First-principles data

We ran r²SCAN-D4/SMD//B3LYP-D4 on Si-O bond scission in Si(OSiH₃)₂(CH₃)-OSiH₃ (low-k SiCOH cluster model) by aqueous F⁻ in the presence of NH₄⁺ (associative mechanism, 3 additional explicit waters, preformed etchant complex at 1 mol/L) (remark: this method missed its lab check) and found that its Gibbs energy of activation at 25 °C taken as the largest increase from the reactants or any preceding minimum is 72.9 kJ/mol and its base-10 logarithm of the per-bond Eyring rate in s⁻¹ at 25 °C and a pre-associated etchant concentration of 1 mol L⁻¹ is 0.0.